Computed values

When a neutral sulfur-on-selenium antisite in ordered CdS₀.₅Se₀.₅ (space group P4/mmm, #123) (periodic cell with 32 atoms) is calculated with DFT (PBEsol), the average outward movement of the atoms coordinating the defect site is -0.054 Å and the largest displacement magnitude among host-lattice atoms is 0.056 Å.
We ran DFT (PBEsol) on a neutral vacancy on the nitrogen sublattice (next to 3 Al and 1 Ga) in InGaAlN₃ (space group P3m1, #156) (periodic cell with 36 atoms) and found that its average outward movement of the atoms coordinating the defect site is 0.060 Å and its largest displacement magnitude among host-lattice atoms is 0.180 Å.
We ran PBE+D3(BJ) on a neutral selenium-on-tungsten antisite in 2H-tungsten diselenide (24-atom supercell at +1% (0001) epitaxial strain) and found that its average outward movement of the atoms coordinating the defect site is 0.082 Å and its largest displacement magnitude among host-lattice atoms is 0.154 Å.
We ran DFT (PBE) on a neutral tantalum-on-vanadium antisite in trirutile Ta₂VO₆ (periodic cell with 36 atoms) and found that its average outward movement of the atoms coordinating the defect site is -0.052 Å and its largest displacement magnitude among host-lattice atoms is 0.079 Å.
When a neutral Si vacancy (next to 6 Si, 2 Ti and 4 W) in WTiSi2 (space group Pmm2) (32-atom cell) is calculated with DFT (PBEsol), the average outward movement of the atoms coordinating the defect site is -0.066 Å and the largest displacement magnitude among host-lattice atoms is 0.283 Å.
When a neutral vacancy on the germanium sublattice (site 2 of 3) in Si₂CGe (space group P3m1, #156) (periodic cell with 36 atoms) is calculated with DFT (PBEsol), the average outward movement of the atoms coordinating the defect site is -0.563 Å and the largest displacement magnitude among host-lattice atoms is 1.628 Å.
When a neutral Ir vacancy in CaIrO3 (space group Cmcm) (30-atom cell) is calculated with DFT (PBE), the average outward movement of the atoms coordinating the defect site is 0.202 Å and the largest displacement magnitude among host-lattice atoms is 0.543 Å.
We ran rev-vdW-DF2 on a neutral vacancy on the selenium sublattice (site 4 of 4) in ordered W₀.₇₅Mo₀.₂₅Se₂ (space group Pmm2, #25) (periodic cell with 24 atoms) and found that its average outward movement of the atoms coordinating the defect site is -0.056 Å and its largest displacement magnitude among host-lattice atoms is 0.071 Å.
We ran DFT (PBE) on a neutral vacancy on the indium sublattice (next to 1 As and 3 P) in ordered InP₀.₅As₀.₅ (space group R3m, #160) (periodic cell with 28 atoms) and found that its average outward movement of the atoms coordinating the defect site is -0.121 Å and its largest displacement magnitude among host-lattice atoms is 0.292 Å.
When a neutral Al vacancy in In2AlP2As (space group P-3m1) (24-atom cell) is calculated with DFT-LDA, the average outward movement of the atoms coordinating the defect site is 0.077 Å and the largest displacement magnitude among host-lattice atoms is 0.079 Å.
When a neutral vacancy on the silicon sublattice (8-fold site) in C49 titanium disilicide (space group Cmcm, #63) (periodic cell with 30 atoms) is calculated with DFT (PBEsol), the average outward movement of the atoms coordinating the defect site is -0.032 Å and the largest displacement magnitude among host-lattice atoms is 0.123 Å.
We ran DFT (PBE) on a neutral vacancy on the aluminum sublattice in ordered AlP₀.₅As₀.₅ (space group R-3m, #166) (periodic cell with 52 atoms) and found that its average outward movement of the atoms coordinating the defect site is 0.085 Å and its largest displacement magnitude among host-lattice atoms is 0.136 Å.
When a neutral vacancy on the oxygen sublattice (next to 6 Mg) in Mg₂ZnO₃ (space group P-3m1, #164) (periodic cell with 24 atoms) is calculated with DFT (PBE), the average outward movement of the atoms coordinating the defect site is 0.015 Å and the largest displacement magnitude among host-lattice atoms is 0.016 Å.
When a neutral vacancy on the nitrogen sublattice (next to 3 Ge) in ordered Ge₁.₅Si₁.₅N₄ (space group P-6, #174) (periodic cell with 28 atoms) is calculated with DFT (PBE), the average outward movement of the atoms coordinating the defect site is -0.109 Å and the largest displacement magnitude among host-lattice atoms is 0.109 Å.
When a neutral N vacancy in Al3InN4 (space group P-43m) (32-atom cell) is calculated with DFT (PBEsol), the average outward movement of the atoms coordinating the defect site is 0.001 Å and the largest displacement magnitude among host-lattice atoms is 0.401 Å.
When a neutral vacancy on the gallium sublattice (site 1 of 3) in InGa₃AlP₅ (space group R3m, #160) (periodic cell with 40 atoms) is calculated with r2SCAN meta-GGA, the average outward movement of the atoms coordinating the defect site is -0.034 Å and the largest displacement magnitude among host-lattice atoms is 0.079 Å.
When a neutral Sc vacancy in ScInN2 (space group R-3m) (28-atom cell) is calculated with DFT (PBE), the average outward movement of the atoms coordinating the defect site is 0.182 Å and the largest displacement magnitude among host-lattice atoms is 0.183 Å.
We ran DFT (PBE) on a neutral vacancy on the carbon sublattice in cubic tantalum carbide (periodic cell with 32 atoms) and found that its average outward movement of the atoms coordinating the defect site is 0.040 Å and its largest displacement magnitude among host-lattice atoms is 0.040 Å.
We ran DFT (PBEsol) on a neutral N vacancy (next to 1 Ga and 3 In) in InGaN2 (space group P3m1) (under +1% of biaxial strain in the (0001) plane (on the ordered crystal's own axes), 36-atom cell) and found that its average outward movement of the atoms coordinating the defect site is -0.075 Å and its largest displacement magnitude among host-lattice atoms is 0.158 Å.
We ran DFT (PBE) on a neutral vacancy on the lithium sublattice in NaLiNb₂O₆ (space group R3, #146) (periodic cell with 40 atoms) and found that its average outward movement of the atoms coordinating the defect site is 0.120 Å and its largest displacement magnitude among host-lattice atoms is 0.159 Å.
When a neutral Br-on-I antisite (next to 2 Cs and 4 Rb) in Cs3Rb2Br2I3 (space group I4/mmm) (30-atom cell) is calculated with DFT (PBEsol), the average outward movement of the atoms coordinating the defect site is -0.088 Å and the largest displacement magnitude among host-lattice atoms is 0.172 Å.
We ran r2SCAN meta-GGA on a neutral Ir-on-Nb antisite in Ta2NbIr (space group Fm-3m) (32-atom cell) and found that its average outward movement of the atoms coordinating the defect site is -0.002 Å and its largest displacement magnitude among host-lattice atoms is 0.016 Å.
We ran DFT (PBEsol) on a neutral vacancy on the arsenic sublattice in In₂Ga₂P₃As (space group Pmm2, #25) (periodic cell with 32 atoms) and found that its average outward movement of the atoms coordinating the defect site is -0.190 Å and its largest displacement magnitude among host-lattice atoms is 0.542 Å.
We ran DFT (PBE) on a neutral vacancy on the tin sublattice in zinc tin phosphide (space group P-4m2, #115) (periodic cell with 32 atoms) and found that its average outward movement of the atoms coordinating the defect site is -0.063 Å and its largest displacement magnitude among host-lattice atoms is 0.064 Å.